Calculated properties

monoclinic BiSbBr in Cm by PBE+D3(BJ) → cell volume per atom 32.0 Å³/atom
rhombohedral ordered HgSe0.25Te0.75 in R3m by DFT (PBEsol) → calculated band gap Eg 0.00 eV
monoclinic GeSi2O6 in C2, +2.4% uniaxial strain along [100], other dimensions held by DFT (PBE) (remark: doubtful) → harmonic mean of the directional hole effective masses 3.266 mₑ
monoclinic ordered GeS0.25Se0.75 in Pm, -0.8% biaxial strain in the (001) plane by DFT-LDA → calculated lowest direct band-gap energy E_dir 0.794 eV